Simulation summary

bare GaAs(110), N atom (bonded to 2 C and Zr, and to Ga of the surface; one of 2 alike) of intact adsorbed Zr(NMe2)4, coverage 0.74 per nm² by r2SCAN+rVV10 → internuclear distance of the nitrogen-carbon bond 1.47 Å, internuclear distance of the nitrogen-zirconium bond 2.26 Å, bond length between adsorbate N and surface Ga 2.08 Å, perpendicular height above the outermost heavy atom of the adsorbate-free substrate 1.7 Å
hydroxylated anatase TiO2(001), with 4.7 terminal OH per nm², N atom (bonded to 2 C and Si, and to Ti of the surface) of intact adsorbed trimethyl(pyrrolidino)silane, coverage 0.78 per nm² by r2SCAN+rVV10 (remark: the real surface's full reconstruction is left out; at best metastable, as a reacted form is lower) → internuclear distance of the nitrogen-carbon bond 1.51 Å, internuclear distance of the nitrogen-silicon bond 1.81 Å, bond length between adsorbate N and surface Ti 2.42 Å, perpendicular height above the outermost heavy atom of the adsorbate-free substrate 0.9 Å
bare (111)-oriented platinum surface, N atom (bonded to 2 C and Si, and to Pt of the surface) of intact adsorbed SiMe3(NMe2), coverage 0.94 per nm² by r2SCAN+rVV10 → internuclear distance of the nitrogen-carbon bond 1.49 Å, internuclear distance of the nitrogen-silicon bond 1.85 Å, bond length between adsorbate N and surface Pt 2.24 Å, perpendicular height above the outermost heavy atom of the adsorbate-free substrate 2.5 Å
monoclinic HfO$_{2}$($\bar{1}$11) fluorinated to 18.3 F atoms/nm², N atom (bonded to 2 C and Zr; one of 2 alike) of intact adsorbed ZrCp(NMe2)3, coverage 0.76 per nm² by r2SCAN+rVV10 (remark: the surface is metastable, as it has a lower form; partly dissociated, with a bond stretched by over 18%; a bond of the surface opens) → internuclear distance of the nitrogen-carbon bond 1.45 Å, internuclear distance of the nitrogen-zirconium bond 2.07 Å, perpendicular height above the outermost heavy atom of the adsorbate-free substrate 4.3 Å
In$_{2}$O$_{3}$(111) (bixbyite, hydroxylated, bridging OH: 3.4 nm⁻²), N atom (in C6H18N3Ti; bonded to 2 C and Ti) of the adsorbed product of the step O-H* + Ti(NMe2)4 → O-Ti(NMe2)3* + HNMe2, coverage 0.56 per nm² by r2SCAN+rVV10 (remark: the product may have lower forms) → internuclear distance of the nitrogen-carbon bond 1.45 Å, internuclear distance of the nitrogen-titanium bond 1.90 Å, perpendicular height above the outermost heavy atom of the adsorbate-free substrate 3.4 Å
bare GaN (10$\bar{1}$0) substrate, N atom (bonded to 2 C and Ti, and to Ga of the surface; one of 2 alike) of intact adsorbed Ti(NMe2)4, coverage 1.01 per nm² by r2SCAN+rVV10 (remark: partly dissociated, with a bond stretched by over 18%) → internuclear distance of the nitrogen-carbon bond 1.47 Å, internuclear distance of the nitrogen-titanium bond 2.31 Å, bond length between adsorbate N and surface Ga 1.96 Å, perpendicular height above the outermost heavy atom of the adsorbate-free substrate 1.9 Å
bare (111)-oriented iridium surface, N atom (bonded to 2 C and Al) of intact adsorbed Al(NMe2)3, coverage 0.98 per nm² by r2SCAN+rVV10 → internuclear distance of the nitrogen-carbon bond 1.44 Å, internuclear distance of the nitrogen-aluminum bond 1.81 Å, perpendicular height above the outermost heavy atom of the adsorbate-free substrate 3.7 Å
bare Ge(100), with buckled dimers (p(2×2)), N atom (bonded to 2 C and Hf, and to Ge of the surface; one of 2 alike) of intact adsorbed Hf(NMe2)4, coverage 0.78 per nm² by r2SCAN+rVV10 → internuclear distance of the nitrogen-carbon bond 1.48 Å, internuclear distance of the nitrogen-hafnium bond 2.33 Å, bond length between adsorbate N and surface Ge 2.02 Å, perpendicular height above the outermost heavy atom of the adsorbate-free substrate 1.3 Å
clean monoclinic ZrO$_{2}$($\bar{1}$11) surface, N atom (bonded to 2 C and Si) of intact adsorbed SiH(NMe2)3, coverage 0.75 per nm² by r2SCAN+rVV10 → internuclear distance of the nitrogen-carbon bond 1.44 Å, internuclear distance of the nitrogen-silicon bond 1.73 Å, perpendicular height above the outermost heavy atom of the adsorbate-free substrate 2.9 Å
bare (0001)-oriented ruthenium surface, N atom (bonded to 2 C and Mo) of intact adsorbed Mo(NtBu)2(NMe2)2, coverage 0.63 per nm² by r2SCAN+rVV10 (remark: partly dissociated, with a bond stretched by over 18%) → internuclear distance of the nitrogen-carbon bond 1.45 Å, internuclear distance of the nitrogen-molybdenum bond 2.00 Å, perpendicular height above the outermost heavy atom of the adsorbate-free substrate 3.5 Å